First-principles data

crystal  space group  functional  result
cubic Zr5Co4  #217  r²SCAN  volumetric mass density 7.41 g/cc; energy relative to competing phases 62 meV per atom; cohesive energy Ec 5.48 eV per atom; D(EF) 0.59 per eV per atom
cubic Sr3V2Si3O12  #230  r2SCAN+U  average volume per atom 12 Å³ per atom